DFT results

Task: estimate the DFT (PBEsol) result for Pd_6 on TiN(111) whose next N layer is fully replaced by NH (unreacted with the surface) (remark: the same calculation in r2SCAN+rVV10 missed its lab check; an idealized termination; the flat form isn't level).
Answer: energy of the heaped or upright form less the flat-lying form -1.69 eV

Q: What does LAK on r²SCAN geometries give for an In atom (neighbours O at 2.06, 2.15, 2.15, 2.38 and 2.40 Å; nearest metal Ga at 3.01 Å; 1.93 Å from the defect) with the most spin in its sphere at an O vacancy (charge +1; the missing O was bonded to 2 In and 1 Ga; nearest metals Ga at 1.3 Å, In at 1.9 Å, In at 2.7 Å, Ga at 3.3 Å and Zn at 3.6 Å) in InGaZnO4 (amorphous, low density, 5.53 g/cm³) (remark: not checked against measurements; a learned potential made the glass; the isotropic part lacks core polarization; this form is never the stable one in HSE06)?
A: The ¹¹⁵In hyperfine tensor average (A_xx + A_yy + A_zz)/3 is 1779 MHz, the ¹¹⁵In hyperfine coupling tensor principal component (smallest in magnitude) is 1704 MHz, the ¹¹⁵In hyperfine interaction along the principal axis of second-strongest coupling is 1707 MHz and the A_max(¹¹⁵In) (hyperfine principal value of largest magnitude) is 1924 MHz.

Task: estimate the r²SCAN ΔSCF on r²SCAN+rVV10 geometries result for a Zr atom (bonded to 4 N, and to O of the surface) of intact adsorbed Zr(NEtMe)4 on hydroxylated α-Al2O3(0001) (15.3 bridging OH/nm²) (coverage 0.73 per nm²) (remark: its lab check passed, but had no case like this; its calibration, in a metal, may not carry over; less sure for a transition metal in a compound).
Answer: Zr 3d5/2 binding energy (referenced to the vacuum level of the adsorbate-free surface, calibrated to one measured line) 184.79 eV

Task: estimate the HISS result for substitutional Cl on the O site in amorphous In-Ga-O (In:Ga = 1:2) (at an O site originally bonded to Ga at 1.94 Å, Ga at 1.97 Å, In at 2.19 Å) (remark: a learned potential made the glass; not checked against measurements; one site in one model).
Answer: ΔE_rxn of O vacancy filling (½Cl2 reference, charge 0 → +1, E_F = E_C, negative when favored) -2.26 eV and ΔE_rxn of O vacancy filling (½Cl2 reference, charge +2 → +1, E_F = E_C, negative when favored) -2.40 eV

Q: What does RPBE on rescaled r²SCAN geometries give for an unsupported (111) film with a thickness of 2.97 nm, made of cobalt silicide CoSi2 [Fm-3m] (29 atomic layers, both faces Si-terminated and cut 1.53 Å above the next Si layer) (remark: not checked against measurements)?
A: The energy per atom relative to the bulk crystal at 0 K (excess atoms referenced to diamond-structure Si) is 0.090 eV/atom and the excess energy normalized by nominal surface area (T = 0 K, extra atoms referred to diamond-phase Si) is 1.66 J/m2.

Q: What does HSE06 hybrid DFT give for Sb on S's site in free-standing monolayer 1T-SnS2 (remark: not checked against measurements)?
A: The E_f^0 referenced to solid antimony and α-sulfur is 2.38 eV.

Task: estimate the rev-vdW-DF2//r²SCAN+rVV10 result for the etch step (*Si)2SiBr2 + Br(g) → (*Si)SiBr3 + *Si• (Br• breaking the Si-Si back bond; once the site has reacted with 1 Br2) on Si(100) 2×1 with both atoms of every dimer bearing one Br (1.18 nm² cell) (remark: r2SCAN+rVV10 missed its lab check on barriers; a barrierless path may exist; a lower path may exist; includes the strain of a crowded layer; its electronic state is in doubt; one ligand starts as a bridge to another atom; other bonds change too; semilocal DFT tends to lower or remove radicals' barriers; the saddle covers only part of the step).
Answer: activation barrier relative to the adsorbed state 0.48 eV

Q: What does PBEsol + dilute-defect thermodynamics give for Ti vacancy in TiSi2 [Fddd] (with a the shortest axis and c the longest) (remark: the same calculation in r2SCAN missed its lab check on diffusion in compounds)?
A: The effective formation energy at 300 °C in the stoichiometric crystal is 2.54 eV, the effective formation energy at 300 °C with 0.2 at.% excess Si is 0.65 eV and the effective formation energy at 300 °C with 0.2 at.% excess Ti is 4.22 eV.